First-principles data

Compound & Space group & Method & Formation energy per atom [eV/atom] \\
\hline
Mg6As & Pmm2, no. 25 & r2SCAN & -0.23 \\
Pb3ZrO5 & I4mm, no. 107 & r2SCAN+rVV10 & -2.02 \\
NiScSe & P21/m, no. 11 & r2SCAN+rVV10 & -1.23 \\
SrMo2O5 & C2/m, no. 12 & r2SCAN & -2.44 \\
AlTiSe3 & P21/m, no. 11 & r2SCAN+rVV10 & -1.18 \\
Cu2SiO3 & P212121, no. 19 & r2SCAN & -1.62 \\
YBiCo2Se5 & C2, no. 5 & r2SCAN+rVV10 & -0.80 \\
In3GaAl4As8 & P-42m, no. 111 & r2SCAN & -0.50 \\